rev-vdW-DF2 gives Ru(CO)2 adsorbed on Ru/Si-terminated CsCl-type RuSi(110) a shortest Ru–Si bond length between adsorbate and surface of 2.32 Å, a nearest-neighbour distance from adsorbate Ru to surface Ru of 2.80 Å, a shortest C–Ru bond length between adsorbate and surface of 1.93 Å, a longest ruthenium-carbon bond length in the adsorbate of 2.17 Å and a longest carbon-oxygen bond length in the adsorbate of 1.18 Å.